Computed values

1. copper(III) fluoride (CuF3) (Im-3), F_i[0] defect, 32 atoms/cell: PBEsol (remark: doubtful: the cells may differ in a second way, such as a distortion that only some of them made, so their differences needn't come from the stated change) density of states within about 0.4 eV of the Fermi level 0.520 states/eV per atom
2. RuAl6 (Cmcm), Mg_Ru defect, 1/4 substitution: PBEsol density of states within about 0.4 eV of the Fermi level 0.382 states/eV per atom
3. scandium thiophosphate (ScPS4) (P-1): HSE06+D3 volume 22 Å³ per atom
4. BiInO3 (R3c), (11-20) surface, 8.8 Å film: HISS+SOC calculated band gap 4.0 eV
5. Ti3TaIn2(10-10) surface (P-3m1), d_slab = 12.1 Å: r2SCAN+SOC surface energy 2.0 J/m²
6. La3FeAu (C2/m): r2SCAN density of states within about 0.2 eV of the Fermi level 0.915 states/eV per atom, spin polarisation near the Fermi level -13.51 %, largest spin moment on one atom 2.467 μB
7. c-sodium tetraselenophosphate: HSE06 calculated widest gap near the Fermi level 2.179 eV, calculated gap between filled and empty levels 2.179 eV
8. Ge3Si11 (Cm), Mg_Si defect (site 4 of 11), 3.03% Mg substitution: r2SCAN lattice constant a 16.95 Å, lattice constant b 3.897 Å, lattice constant c 9.546 Å, mean distance from the doped site to its 4 nearest neighbours 2.553 Å, change in volume per atom 1.328 %
9. HfFeB4 (Cmmm): HSE06 density of states within about 0.4 eV of the Fermi level 0.218 states/eV per atom
10. GaB3N4 (P-43m): RPA@r2SCAN formation energy -0.8 eV per atom
11. Cd3Se2Te(0 1 0) surface (Cc), d_slab = 7.6 Å: PBEsol surface energy 0.3 J/m²
12. La6SnBi (P4/mmm): PBEsol density of states within about 0.4 eV of the Fermi level 1.194 states/eV per atom